Calculated properties

* AgGaSe2O8 in C2/m, +3.6% uniaxial strain along [001]: DFT-HSE06 CBM effective mass 0.43 m_e